{"compound": "V solute atom in the [001]-tilt Σ5 (310) symmetric grain boundary of bcc Mo", "system": "most favorable interstitial site, 1 solute per 0.78 nm² of boundary", "method": "DFT-r2SCAN", "remark": "this method missed its lab check", "dopant or impurity segregation energy, bulk Mo substitutional site as zero (negative if trapped) [eV]": 1.84}
{"compound": "tin at the coincidence-lattice interface of molybdenum (110) with the tantalum-terminated (0001) face of WC-type TaN", "system": "solute replacing the most open Mo atom, one per 1.05 nm², 15:14 surface-cell coincidence, 0.4° rotation, strain on TaN 1.4% and -0.7%", "method": "DFT-r2SCAN", "remark": "not checked against measurements; an idealized interface, with no sites tried inside the TaN", "dopant or impurity segregation energy, bulk Mo substitutional site as zero (negative if trapped) [eV]": -0.28}
{"compound": "interfacial Bi in the Mo(110)/Ti-TiN(111) coincidence interface (Ti-terminated TiN)", "system": "area per solute 0.98 nm², supercell with 14:13 surface cells, rotation angle 0.8°, in-plane strains in TiN of 0.2% and -2.7%", "method": "RPBE", "remark": "not checked against measurements; an idealized interface, with no sites tried inside the TiN", "lowest segregation energy, referenced to a substitutional site in bulk Mo (negative values favour segregation) [eV]": -1.13}
{"compound": "chlorine at the coincidence interface joining Mo(110) to a graphene bilayer", "system": "solute substituted into the most open Mo site, one per 1.12 nm², 16:22 surface cells matched, rotation angle 6.2°, graphene strains -0.1% and -2.6%", "method": "r2SCAN+rVV10", "remark": "not checked against measurements; an idealized interface, with no sites tried inside the graphene; the boundary rebuilt around the solute", "dopant or impurity segregation energy, bulk Mo substitutional site as zero (negative if trapped) [eV]": -3.64}